Calculated properties

| Crystal | Symmetry | System | Functional | Remark | Result |
|---|---|---|---|---|---|
| Os2Al3 | I4/mmm | free-standing 1.1 nm thick (110) film, 5 atomic layers | DFT (r2SCAN) | - | relaxed interlayer spacing (layers 1 and 2 from the top) 2.204 Å; relaxed interlayer spacing (layers 2 and 3 from the top) 2.190 Å; relaxed interlayer spacing (layers 3 and 4 from the top) 2.190 Å |
| amorphous In-Ga-Zn oxide (In:Ga:Zn = 5:1:6) | - | Zn atom (bonded to 4 O; 3.32 Å from the defect) (the higher in coupling of 2 such) at an O vacancy holding one H (charge -1; as H on metal; the missing O was bonded to 2 In and 1 Ga; nearest metals Ga at 1.6 Å, In at 1.7 Å, In at 2.4 Å, Zn at 3.3 Å and Zn at 3.7 Å) | HSE06 on r2SCAN geometries | such values missed their lab check; a learned potential made the glass; it may ionize in a larger cell; metals trap two of the electrons, and in HSE06 such forms are almost never as stable as charge +1 | quadrupole coupling C_Q of ⁶⁷Zn 30.0 MHz |
| reaction Ir(C2H4)2(Cp)* → Ir(cyclo[CCHCHCHCH])(C2H4)2* + H* on Ir(211) | - | - | optB88-vdW//rev-vdW-DF2 | the same calculation in rev-vdW-DF2 missed its lab check; the barrier may be far too high, as the path may not begin at the reactant's lowest pose; it probably has a faster way to split | energy of the transition state relative to the gas-phase reactant -3.51 eV |
| reaction HCOOH* → HCOO* + H* on Ru(10-15) precovered with 0.6 p-cymene per nm² | - | 1.69 nm² cell, cymene: p-cymene | optB88-vdW//rev-vdW-DF2 | the same calculation in rev-vdW-DF2 missed its lab check on clean surfaces' barriers; the search may have missed a lower arrangement of the layer; the clean surface's value is doubtful; the clean surface's cell may differ in width | energy of the transition state less that on the clean surface, both relative to the gas 0.08 eV |
| amorphous indium-gallium oxide (1:5 In:Ga) | - | O atom (bonded to 3 Ga; 3.84 Å from the defect) at an O vacancy holding one H (charge +1; as H on metal; the missing O was bonded to 1 In and 2 Ga; nearest metals Ga at 1.7 Å, In at 2.1 Å, Ga at 2.3 Å, Ga at 3.2 Å and Ga at 3.4 Å) | LAK on r2SCAN geometries | such values missed their lab check; a learned potential made the glass | quadrupole coupling C_Q of ¹⁷O 6.29 MHz |
| Ni-segregated Ru(0001)/TaN(0001) coincidence interface, with TaN in the WC prototype and Ta-terminated | - | substitution at the most open Ru site, coverage one solute per 1.01 nm², 16 and 13 surface cells matched, relative rotation 13.9°, TaN strained 2.2% and 2.2% | DFT (r2SCAN) | not checked against measurements; an idealized interface, with no sites tried inside the TaN | segregation energy from a substitutional site in bulk Ru (negative if bound) -0.28 eV |
| amorphous indium-zinc oxide (1:1 In:Zn) | - | Zn atom (bonded to 4 O; 3.63 Å from the defect) at an O vacancy holding one H (charge +1; as H on metal; the missing O was bonded to 1 In and 2 Zn; nearest metals Zn at 1.7 Å, Zn at 1.9 Å, In at 2.2 Å, Zn at 3.3 Å and Zn at 3.5 Å) | HSE06 on r2SCAN geometries | such values missed their lab check; a learned potential made the glass | quadrupole coupling C_Q of ⁶⁷Zn -15.4 MHz |
| low-density amorphous InGaZnO4 (5.24 g/cm³) | - | O atom (bonded to 1 In, 1 Ga and 2 Zn; 3.76 Å from the defect) at an O vacancy holding one H (charge -1; as H on metal; the missing O was bonded to 1 In, 1 Ga and 1 Zn; nearest metals Ga at 1.5 Å, Zn at 1.7 Å, In at 2.3 Å, Zn at 3.0 Å and Zn at 3.3 Å) | LAK on r2SCAN geometries | such values missed their lab check; a learned potential made the glass; it may ionize in a larger cell; metals trap two of the electrons, and in HSE06 such forms are almost never as stable as charge +1 | quadrupole coupling C_Q of ¹⁷O -2.94 MHz |